First-principles data

We ran rev-vdW-DF2 on SiHI2 adsorbed on Si-terminated tetragonal MoSi2(112) precovered with 19.4 Mo per nm² (1.24 nm² cell) (remark: an adsorbed state may be short-lived) and found that its smallest bond length between I of the adsorbate and Mo of the surface is 2.73 Å, its smallest bond length between Si of the adsorbate and Mo of the surface is 2.38 Å, its longest I–Si bond in the adsorbed species is 2.85 Å and its d(Si–H) in the adsorbate is 1.50 Å.
When an O atom (neighbours Ga at 1.82 Å (which has 4 O), Zn at 1.95 Å (4 O), Zn at 1.99 Å (4 O); 2.77 Å from the defect) at an O vacancy (charge +2; the missing O was bonded to 1 In, 2 Ga and 1 Zn; nearest metals Zn at 2.3 Å, In at 2.6 Å, Ga at 2.8 Å, Ga at 2.9 Å and Ga at 3.1 Å) in amorphous multicomponent oxide with In, Ga and Zn cations in a mole ratio of 1:3:6 (broadened by 1 eV, energy scale aligned to the experimental peak of ZnO) is calculated with LAK with a full core hole on r²SCAN geometries (remark: not checked against measurements; a learned potential made the glass), the O K-edge XANES peak height (absolute cross section, peak 1 of 2) is 1.04 Mb and the cross section at the 2nd of 2 maxima in the O K-edge NEXAFS is 0.39 Mb.
When the dissociation of GeBr2I into GeBr2 and I in the gas phase is calculated with ωB97M-V//ωB97X-D3(BJ) (remark: not checked against measurements), the D_0 is 0.76 eV.
We ran r²SCAN-D4//ωB97X-D3(BJ) on the dissociation of TaCl(NH2) into Ta(NH2) and Cl in the gas phase (remark: not checked against measurements; a ground state's spin is unsure) and found that its D_0 is 5.11 eV.
When the Σ37 (743)[-111] symmetric tilt grain boundary in bcc Ta is calculated with LAK + Landauer transport (remark: the same calculation in r2SCAN missed its lab check; may include another fault beside the boundary; may depend on the cell's size; the boundary changed form in its last relaxation), the resistance–area product (RA) is 0.609 fΩ m², the average probability of electron reflection is 50.0 % and the Landauer conductance per unit cross-sectional area is 0.8216 ×10¹⁵ S/m².
When F⁺ elimination from SFBr⁺ in vacuum to yield SBr is calculated with ωB97M-V//ωB97X-D3(BJ) (remark: not checked against measurements), the D(0 K) is 11.45 eV.
When 6.25 cat.% La-doped monoclinic (P21/c) HfO2 with charge-compensating vacancies on 1.56% of the oxygen sites and the dopants filling consecutive cation planes perpendicular to the c axis of the polar phase (Hf30La2O63 periodic cell, no epitaxial constraint, relaxed lattice) is calculated with HSE06 on r²SCAN+rVV10 geometries (remark: not checked against measurements), the relative energy (polar Pca2_1 phase = 0) is -41.0 meV per formula unit.
We ran transition-state theory on rev-vdW-DF2//r²SCAN+rVV10 on the reaction [C6H17N2Si]* + MoCp2H2 → H* + [C6H17N2Si]MoH(C5H5)2* (MoCp2H2 = bis(cyclopentadienyl)dihydridomolybdenum) at a full inhibitor layer of bis(dimethylamino)dimethylsilane (bound by SiMe2(NMe2)2 → SiC6H17N2* + ½ H2; 2.0 per nm²) on bare Mo(110) (1.54 nm² cell, gas at 10 Pa) (remark: not checked against measurements; a structure isn't fully relaxed; from a constrained structure, not a true saddle; other bonds change too; with estimated vibrations) and found that its log10 k_fwd (k_fwd in s⁻¹, adsorbed reactant) at 250 °C is -16.9.